Computed values

Formula	Symmetry	Functional	Result
Ti(SO4)2·2H2O	P21/c	r2SCAN+rVV10	number of 3d electrons per titanium atom in filled states 1.9; mean energy of the filled titanium 3d states measured from the valence band edge -4.07 eV; number of 1s electrons per hydrogen atom in filled states 0.4; mean energy of the filled hydrogen 1s states measured from the valence band edge -7.14 eV; number of 3p electrons per sulfur atom in filled states 1.2; mean energy of the filled sulfur 3p states measured from the valence band edge -6.01 eV
FeGa3	P42/mnm	r2SCAN meta-GGA	number of 3d electrons per iron atom in filled states 7.1; mean energy of the filled iron 3d states measured from the valence band edge -1.31 eV; number of 4s electrons per gallium atom in filled states 1.1; mean energy of the filled gallium 4s states measured from the valence band edge -5.88 eV; number of 4p electrons per gallium atom in filled states 2.0; mean energy of the filled gallium 4p states measured from the valence band edge -3.60 eV